crystal & symmetry & functional & remark & energy difference ΔE with respect to the P-6m2 arrangement having 35% dissimilar-atom pairs [meV per atom] \\
\hline
NbSeTe & P3m1, No. 156 & PET-OMAD-S (machine-learned potential) & doubtful: it includes the strain energy of another functional's geometry & 0.125 \\